DFT results

Cu₂SiTe₄ (I4̄2m), neutral missing Cu atom, 35-atom cell / r²SCAN / mean density of states in a window of roughly ±0.4 eV centred on E_F 0.649 states/eV per atom